First-principles data

LDA gives a Janus monolayer of SnS-type SnGeTe2 with the GeTe half above and the SnTe half below (paraelectric phase, fully relaxed) (remark: not checked against measurements) an energy relative to the polar form of 16.93 meV per 4-atom cell.

HSE06 on r²SCAN geometries predicts that an In atom (bonded to 6 O at 2.16 to 2.24 Å) in a-InGaO (In:Ga = 2:1) (quenched sample no. 3, free of defects) (remark: such values missed their lab check, which had only other elements; a learned potential made the glass) has a quadrupole coupling C_Q of ¹¹⁵In of -66 MHz.

r²SCAN+rVV10//rev-vdW-DF2 gives the reaction O2* → 2 O* on Rh(111) precovered with 1.3 hfac per nm² (1.57 nm² cell, hfac: hexafluoroacetylacetonate) (remark: not checked against measurements; the slab's lower magnetic state isn't used) a reaction energy (each species adsorbed separately) of -2.80 eV.

DD-PBE0 on HSE06 geometries gives In on Hf's site next to N on O's site in monoclinic HfO2 [P21/c] (charge +1, spin 1/2, on the O site with 3 Hf at a mean 2.08 Å, about C1 symmetry, nucleus: N with 1 O at 1.39 Å and 2 Hf at 2.14 to 2.25 Å, part of the defect and with the most spin) an isotropic ¹⁴N hyperfine coupling a of 31.6 MHz, an axial ¹⁴N hyperfine coupling b (A∥ = a + 2b) of 40.2 MHz, a quadrupole coupling eQVzz/h of ¹⁴N of -7.12 MHz and a net spin on the atom (in its Voronoi cell) of 0.778 electrons.

r²SCAN+rVV10 predicts that β-Si3N4(0001) with 6.0 NH2 and 6.0 NH per nm², after adsorbing 5.3 HF per nm² (A = 1.50 nm² per surface cell) has a mean Bader charge before the modification (lifted surface N bonded to 1 H of the added atoms) of -1.57 e and a mean Bader charge after the modification (lifted surface N bonded to 1 H of the added atoms) of -1.12 e.

r²SCAN with HSE06 band edges predicts that Hf at the Zn position (Hf(Zn)) in zinc-blende ZnS (under the most favourable growth conditions for the dopant, Δμ_Hf = -1.48 eV and Δμ_Zn = 0 eV relative to the elemental phases) (remark: not checked against measurements) has a formation energy with Fermi level at valence band top (charge +2) of -1.90 eV, a formation energy with Fermi level at valence band top (charge +1) of 0.26 eV, a formation energy with Fermi level at valence band top (charge 0) of 3.26 eV, a formation energy with Fermi level at valence band top (charge -1) of 6.72 eV, a formation energy with Fermi level at valence band top (charge -2) of 10.38 eV and a formation energy with Fermi level in mid gap of 1.47 eV.

RPBE//rev-vdW-DF2 predicts that the reaction Al(C2H5)Cl* → AlCl* + C2H5* on Al/Cu-terminated θ-CuAl2(101) has an activation barrier from the adsorbed reactant of 0.89 eV.

TASK on r²SCAN geometries gives cubic SrTiO3 (Pm-3m) with F on 4.17% of the O sites (2.1×10²¹ cm⁻³) (periodic array of neutral dopants, at the undoped r2SCAN lattice, no spin-orbit coupling) (remark: the same calculation in HSE06 missed its lab check; forms that distort the whole host were lower) an optical effective mass (undoped host with as many electrons in rigid bands) of 0.803 m_e and a unscreened plasma energy (undoped host with as many electrons in rigid bands) of 1.90 eV.

r²SCAN+rVV10 gives HBr-adsorbed a-InGaZnO4 (12.0 HBr/nm², initially bare surface) (A = 1.16 nm² per surface cell) (remark: a rebuilt layer, which a real surface needn't reach; one patch of a glass that a learned potential made) a mean Bader charge (added Br bonded to 1 Zn) of -0.59 e and a mean Br-Zn bond length (added Br bonded to 1 Zn) of 2.350 Å.

r²SCAN gives Si diffusion along the Σ17 (530)[001] symmetric tilt grain boundary in bcc W (remark: this method missed its lab check) an energy of the substitutional Si above the most stable state of Si there of 0.07 eV, an energy of the pair of substitutional Si and a vacancy on W sites above the most stable state of Si there of 1.15 eV and an energy of the Si interstitial or interstitialcy above the most stable state of Si there of 0.00 eV.

r²SCAN ΔSCF on r²SCAN+rVV10 geometries gives a Si atom (in ClH2Si; bonded to 2 H and Cl, and to Pt of the surface) of the adsorbed product of the step SiH2Cl2 → SiH2Cl* + Cl* on bare Pt(111) surface (coverage 0.94 × 10¹⁴ cm⁻²) (remark: its lab check passed, but had no case like this; the program warned about the relaxation's electronic state; the product may have lower forms) a core-level Si 2p3/2 binding energy (from the Fermi level, calibrated to one measured line) of 100.15 eV.

RPBE gives cubic NbN [Fm-3m] (strained along the (111) plane normal, no lateral cell relaxation) (remark: in r2SCAN the structure is unstable, or nearly so, even before it's strained) a true tensile stress (at 1.2% tensile strain) of 4.39 GPa, a true tensile stress (at 3% tensile strain) of 10.6 GPa, a true tensile stress (at 6% tensile strain) of 20.1 GPa, a true tensile stress (at 9% tensile strain) of 27.9 GPa, a true tensile stress (at 12% tensile strain) of 34.3 GPa and a true tensile stress (at 15% tensile strain) of 39.2 GPa.

LAK with a full core hole on r²SCAN geometries predicts that an O atom (of a hydroxyl; neighbours In at 2.10 Å (which has 5 O), In at 2.27 Å (6 O); H at 0.981 Å; 0.98 Å from the defect) at interstitial H (charge +1; as a hydroxyl; nearest metals In at 2.6 Å, In at 2.6 Å, In at 2.6 Å, In at 2.7 Å and In at 2.8 Å) in a-In2O3 (remark: such values missed their lab check; a learned potential made the glass) has a shift of the onset of the O K-edge absorption (relative to the same atom without the defect) of 1.82 eV and a shift of the centroid of the O K-edge absorption (relative to the same atom without the defect) of 1.19 eV.

r²SCAN+rVV10//rev-vdW-DF2 gives solid Pd(C10H5F7NO)2 (C10H5F7NO has SMILES [O-]C(=Cc1ccccn1)C(F)(F)C(F)(F)C(F)(F)F) (molecular crystal in the P21/c structure, primitive cell of 2 formula units) (remark: the same calculation in rev-vdW-DF2 missed its lab check on differences between like compounds) a sublimation enthalpy at 298 K of 181.8 kJ/mol.

r²SCAN with a full core hole gives an O atom (neighbours Ga at 1.83 Å (which has 4 O), Ga at 1.87 Å (4 O), In at 2.00 Å (5 O)) in amorphous In-Ga-Zn oxide (In:Ga:Zn = 2:3:1) (defect-free, quenched sample 4, 1 eV broadening, energy scale calibrated to ZnO's measured peak) (remark: not checked against measurements; a learned potential made the glass) a peak cross-section of the O K-edge absorption (1st of 4 peaks) of 1.18 Mb, a peak cross-section of the O K-edge absorption (2nd of 4 peaks) of 1.18 Mb, a peak cross-section of the O K-edge absorption (3rd of 4 peaks) of 0.60 Mb and a peak cross-section of the O K-edge absorption (4th of 4 peaks) of 0.44 Mb.

ωB97X-D3(BJ) gives the pre-reaction adduct of SnCl2 and CH3CH(CH3)OH on the gas-phase protolysis path yielding Sn(CH3CH(CH3)O)Cl + HCl (singlet spin state) a Sn-Cl distance (bond that the reaction breaks) of 2.41 Å, a Sn-Cl Mayer bond order (bond that the reaction breaks) of 0.85, a H-O distance (bond that the reaction breaks) of 0.97 Å, a H-O Mayer bond order (bond that the reaction breaks) of 0.92, a Sn-O distance (bond that the reaction forms) of 2.33 Å and a Sn-O Mayer bond order (bond that the reaction forms) of 0.30.